Simulation summary

bare (100) face of TiN, Mo(CO)6 adsorbed on a full inhibitor layer of acetic acid (bound by AcOH → C2H3O2* + ½ H2; 5.6 per nm²), less one molecule per cell,, at a gas pressure of 10 Pa, in a 1.78 nm² simulation cell; transition-state theory on rev-vdW-DF2//r2SCAN+rVV10 (remark: not checked against measurements; with estimated vibrations); log10 of the equilibrium fractional coverage of the molecular (non-dissociated) precursor state at 250 °C, ignoring its reactions -9.2